crystal; space group; case; method; remark; result
trigonal CuInP2Se6; P-31c; conduction-band electrons; r²SCAN with spin–orbit coupling; The undoped crystal's own electrons and holes change the coefficient by 10 μV/K or more up to 10¹⁸ per cm³ at 600 K and up to 10¹⁹ at 900 K, and the second set's often at heavier doping and lower temperature too. Those values hang on the gap, and on giving electrons and holes the same relaxation time. r2SCAN usually makes a gap too narrow. HSE06 gives these bands a gap of 1.22 eV; "Seebeck coefficient α for a doping density of 1e+18/cm³ at 600 K -368 uV/K; Seebeck coefficient α for a doping density of 1e+19/cm³ at 600 K -209 uV/K; Seebeck coefficient α for a doping density of 1e+20/cm³ at 600 K -107 uV/K"
LiSrBi; Pnma; holes; HSE06 with spin–orbit coupling; -; "Seebeck coefficient α for a doping density of 1e+18/cm³ at 600 K 393 uV/K; Seebeck coefficient α for a doping density of 1e+19/cm³ at 600 K 236 uV/K; Seebeck coefficient α for a doping density of 1e+20/cm³ at 600 K 98 uV/K"
triclinic SrGe2O5; P-1; valence-band holes; r²SCAN with spin–orbit coupling; -; "Seebeck coefficient α for a doping density of 1e+18/cm³ at 600 K 780 uV/K; Seebeck coefficient α for a doping density of 1e+19/cm³ at 600 K 582 uV/K; Seebeck coefficient α for a doping density of 1e+20/cm³ at 600 K 383 uV/K; Seebeck coefficient α for a doping density of 1e+21/cm³ at 600 K 185 uV/K"
cubic Ag3TaTe4; P-43m; valence-band holes; r²SCAN with spin–orbit coupling; -; "Seebeck coefficient α for a doping density of 1e+18/cm³ at 600 K 585 uV/K; Seebeck coefficient α for a doping density of 1e+19/cm³ at 600 K 388 uV/K; Seebeck coefficient α for a doping density of 1e+20/cm³ at 600 K 206 uV/K; Seebeck coefficient α for a doping density of 1e+21/cm³ at 600 K 77 uV/K"
triclinic SrGeO3; P-1; valence-band holes; hybrid DFT (HSE06); The holes are so heavy that they may hop rather than move in bands, which the calculation assumes; "Seebeck coefficient α for a doping density of 1e+18/cm³ at 600 K 766 uV/K; Seebeck coefficient α for a doping density of 1e+19/cm³ at 600 K 567 uV/K; Seebeck coefficient α for a doping density of 1e+20/cm³ at 600 K 368 uV/K; Seebeck coefficient α for a doping density of 1e+21/cm³ at 600 K 166 uV/K"
tetragonal Hf2TiPt4Sb4; I-42m; valence-band holes; HSE06 with spin–orbit coupling; -; "Seebeck coefficient α for a doping density of 1e+18/cm³ at 600 K 647 uV/K; Seebeck coefficient α for a doping density of 1e+19/cm³ at 600 K 449 uV/K; Seebeck coefficient α for a doping density of 1e+20/cm³ at 600 K 256 uV/K; Seebeck coefficient α for a doping density of 1e+21/cm³ at 600 K 95 uV/K"
TlPt2Se3; P-3m1; electrons; r²SCAN with spin–orbit coupling; The undoped crystal's own electrons and holes change the coefficient by 10 μV/K or more up to 10¹⁸ per cm³ at 600 K and up to 10¹⁹ at 900 K, and the second set's often at heavier doping and lower temperature too. Those values hang on the gap, and on giving electrons and holes the same relaxation time. r2SCAN usually makes a gap too narrow. HSE06 gives these bands a gap of 0.92 eV; "Seebeck coefficient α for a doping density of 1e+18/cm³ at 600 K -609 uV/K; Seebeck coefficient α for a doping density of 1e+19/cm³ at 600 K -468 uV/K; Seebeck coefficient α for a doping density of 1e+20/cm³ at 600 K -275 uV/K; Seebeck coefficient α for a doping density of 1e+21/cm³ at 600 K -106 uV/K"
AuIrSe2; R-3m; electrons; r²SCAN with spin–orbit coupling; The undoped crystal's own electrons and holes change the coefficient by 10 μV/K or more up to 10¹⁹ per cm³ at 900 K, and the second set's often at heavier doping and lower temperature too. Those values hang on the gap, and on giving electrons and holes the same relaxation time. r2SCAN usually makes a gap too narrow. HSE06 gives these bands a gap of 1.40 eV; "Seebeck coefficient α for a doping density of 1e+18/cm³ at 600 K -603 uV/K; Seebeck coefficient α for a doping density of 1e+19/cm³ at 600 K -411 uV/K; Seebeck coefficient α for a doping density of 1e+20/cm³ at 600 K -221 uV/K; Seebeck coefficient α for a doping density of 1e+21/cm³ at 600 K -78 uV/K"
hexagonal In2BP3O12; P63/m; conduction-band electrons; r²SCAN with spin–orbit coupling; -; "Seebeck coefficient α for a doping density of 1e+18/cm³ at 600 K -510 uV/K; Seebeck coefficient α for a doping density of 1e+19/cm³ at 600 K -314 uV/K; Seebeck coefficient α for a doping density of 1e+20/cm³ at 600 K -137 uV/K"
tetragonal chalcocite (Cu2S); -; valence-band holes; r²SCAN with spin–orbit coupling; The undoped crystal's own electrons and holes change the coefficient by 10 μV/K or more up to 10¹⁹ per cm³ at 900 K, and the second set's often at heavier doping and lower temperature too. Those values, of which some even have their sign reversed, hang on the gap, and on giving electrons and holes the same relaxation time. r2SCAN usually makes a gap too narrow. HSE06 gives these bands a gap of 1.73 eV; "Seebeck coefficient α for a doping density of 1e+18/cm³ at 600 K 782 uV/K; Seebeck coefficient α for a doping density of 1e+19/cm³ at 600 K 588 uV/K; Seebeck coefficient α for a doping density of 1e+20/cm³ at 600 K 391 uV/K; Seebeck coefficient α for a doping density of 1e+21/cm³ at 600 K 202 uV/K"
monoclinic Cu2HgSnTe3Se; Cm; conduction-band electrons; HSE06 with spin–orbit coupling; -; "Seebeck coefficient α for a doping density of 1e+18/cm³ at 600 K -149 uV/K; Seebeck coefficient α for a doping density of 1e+19/cm³ at 600 K -178 uV/K; Seebeck coefficient α for a doping density of 1e+20/cm³ at 600 K -78 uV/K"
rhombohedral AgCoS2; R-3m; valence-band holes; r²SCAN with spin–orbit coupling; The undoped crystal's own electrons and holes change the coefficient by 10 μV/K or more up to 10¹⁹ per cm³ at 600 K and up to 10²⁰ at 900 K, and the second set's often at heavier doping and lower temperature too. Those values, of which some even have their sign reversed, hang on the gap, and on giving electrons and holes the same relaxation time. r2SCAN usually makes a gap too narrow. HSE06 gives these bands a gap of 1.23 eV; "Seebeck coefficient α for a doping density of 1e+18/cm³ at 600 K -106 uV/K; Seebeck coefficient α for a doping density of 1e+19/cm³ at 600 K 487 uV/K; Seebeck coefficient α for a doping density of 1e+20/cm³ at 600 K 327 uV/K; Seebeck coefficient α for a doping density of 1e+21/cm³ at 600 K 146 uV/K"
monoclinic Ag2CdSiSeS3; Cm; valence-band holes; HSE06 with spin–orbit coupling; -; "Seebeck coefficient α for a doping density of 1e+18/cm³ at 600 K 668 uV/K; Seebeck coefficient α for a doping density of 1e+19/cm³ at 600 K 469 uV/K; Seebeck coefficient α for a doping density of 1e+20/cm³ at 600 K 273 uV/K; Seebeck coefficient α for a doping density of 1e+21/cm³ at 600 K 104 uV/K"
trigonal BiPdSbO6; P312; valence-band holes; r²SCAN with spin–orbit coupling; The undoped crystal's own electrons and holes change the coefficient by 10 μV/K or more up to 10¹⁹ per cm³ at 900 K, and the second set's often at heavier doping and lower temperature too. Those values hang on the gap, and on giving electrons and holes the same relaxation time. r2SCAN usually makes a gap too narrow. HSE06 gives these bands a gap of 1.62 eV; "Seebeck coefficient α for a doping density of 1e+18/cm³ at 600 K 739 uV/K; Seebeck coefficient α for a doping density of 1e+19/cm³ at 600 K 542 uV/K; Seebeck coefficient α for a doping density of 1e+20/cm³ at 600 K 346 uV/K; Seebeck coefficient α for a doping density of 1e+21/cm³ at 600 K 161 uV/K"
Ca5Si3; I4/mcm; electrons; r²SCAN with spin–orbit coupling; The undoped crystal's own electrons and holes change the coefficient by 10 μV/K or more up to 10²⁰ per cm³ at 300 K, up to 10²⁰ at 600 K and up to 10²¹ at 900 K, and the second set's often at heavier doping and lower temperature too. Those values, of which some even have their sign reversed, hang on the overlap, and on giving electrons and holes the same relaxation time. r2SCAN can close a real gap. HSE06 gives these bands no gap; "Seebeck coefficient α for a doping density of 1e+18/cm³ at 600 K -18 uV/K; Seebeck coefficient α for a doping density of 1e+19/cm³ at 600 K -19 uV/K; Seebeck coefficient α for a doping density of 1e+20/cm³ at 600 K -26 uV/K; Seebeck coefficient α for a doping density of 1e+21/cm³ at 600 K -48 uV/K"
tetragonal Ba2TiO4; I4/mmm; valence-band holes; r²SCAN with spin–orbit coupling; -; "Seebeck coefficient α for a doping density of 1e+18/cm³ at 600 K 754 uV/K; Seebeck coefficient α for a doping density of 1e+19/cm³ at 600 K 556 uV/K; Seebeck coefficient α for a doping density of 1e+20/cm³ at 600 K 359 uV/K; Seebeck coefficient α for a doping density of 1e+21/cm³ at 600 K 173 uV/K"